We ran PBEsol ΔSCF on r2SCAN+rVV10 geometries on a surface Ga atom (bonded to 3 O, and to O of the adsorbate; 0.1 Å below the adsorbate-free surface's top heavy atom) beside reacted hexafluoroacetylacetone (enol) (split into C5HF6O2 (on Ga and O) and H (on O)) on bare β-Ga2O3(010) (coverage 0.73 per nm²) (remark: its lab check passed, but had no case like this; the surface is metastable, as it has a lower form; other products may be lower) and found that its Ga 2p3/2 binding energy shift relative to the substrate peak is 0.35 eV. We ran PBEsol ΔSCF on r2SCAN+rVV10 geometries on a surface Ga atom (bonded to 3 N, and to C of the adsorbate; 0.2 Å above the adsorbate-free surface's top heavy atom) beside reacted SiMe3Cl (split into C2H6ClSi (on Ga and N) and CH3 (on Ga)) on GaN(101̄0) (clean surface) (at a coverage of 1.01/nm²) (remark: its lab check passed, but had no case like this; other products may be lower) and found that its Ga 2p3/2 binding energy shift relative to the substrate peak is 0.37 eV. We ran r2SCAN ΔSCF on r2SCAN+rVV10 geometries on a surface Ga atom (bonded to 4 O, and to Cl of the adsorbate; 2.1 Å below the adsorbate-free surface's top heavy atom) beside intact adsorbed ZrCl4 on pristine surface of amorphous InGaZnO₄ (at a coverage of 0.86/nm²) (remark: its lab check passed, but had no case like this; one small patch, and a learned potential made the glass) and found that its Ga 2p3/2 binding energy shift relative to the substrate peak is 0.55 eV, its initial-state contribution to the Ga 2p3/2 core-level shift relative to the substrate peak is 0.39 eV and its final-state (screening) contribution to the Ga 2p3/2 binding energy shift from the substrate line is 0.16 eV. When a Ga atom (bonded to 3 C, and to O of the surface) of intact adsorbed GaMe3 on α-cristobalite SiO2(101) with 2.4 OSiMe3 and 2.4 OH per nm² (coverage 0.61 per nm²) is calculated with PBEsol ΔSCF on r2SCAN+rVV10 geometries (remark: not checked against measurements; one of several forms of this termination), the ΔBE(Ga 2p3/2) relative to Ga bonded to 3 C in GaMe3(g) is -1.93 eV. We ran HSE06 ΔSCF on r2SCAN+rVV10 geometries on a surface Ga atom (bonded to 3 As, and to Cl of the adsorbate; 0.2 Å below the adsorbate-free surface's top heavy atom) beside reacted SiH2Cl2 (split into ClH2Si (on As) and Cl (on Ga)) on bare GaAs(110) (coverage 0.74 per nm²) (remark: its lab check passed, but had no case like this; other products may be lower) and found that its Ga 2p3/2 binding energy shift relative to the substrate peak is 0.17 eV.